DFT results

| crystal | symmetry | case | functional | bulk modulus [GPa] |
|---|---|---|---|---|
| RbIrS₂ (rubidium iridium sulfide) | P6₃/mmc | - | HSE06 hybrid DFT | 77 |
| Hf2ZrVN4 | Pmmm | on the lattice of Hf2ZrTiN4 | PET-OMat-S (machine-learned potential) | 233 |